crystal, space group, system, method, remark, formation energy [eV per atom]
LaIr2Zn2, I4/mmm, -, SOGGA, -, -0.28
CaCuAs, I41md, -, r2SCAN, -, -0.88
Cu2ZnGeTe4, Aem2, -, MACE-MPA-0 (machine-learned potential), -, -0.21
AsNa2S2ScSe2, P2/m, -, PBEsol, -, -1.10
GaSrZn3, I4mm, -, WC, -, -0.31
PtSiS, Pca21, -, MS-B86bl, -, -0.65
Ru6Ag6CuNi3, Fmm2, -, LDA, doubtful: it includes the strain energy of another functional's geometry, 0.43
β-yttrium disilicate, C2/m, -, HSE06, -, -3.39
K2SeF2Cl4, I4/mmm, -, TPSS, -, -1.47
CoHf4, Ibam, -, r2SCAN, doubtful: it includes the strain energy of another functional's geometry, -0.08
HNiTe2, Pmn2_1, -, BEEF-vdW, doubtful: it includes the strain energy of another functional's geometry, 0.04
HfS8SnV2, P2/m, spins ferromagnetic, r2SCAN, doubtful: it includes the strain energy of another functional's geometry, -1.02
Ag4CoY5, P4/mmm, -, PBEsol, -, -0.29
NiTa2Ge2, C2/m, -, SevenNet-l3i5 (machine-learned potential), -, -0.32
cubic antiperovskite Ba3OSn, -, -, SevenNet-0 (machine-learned potential), -, -1.46
La5Ag4Al, P4/mmm, -, LAK, doubtful: it includes the strain energy of another functional's geometry, -0.25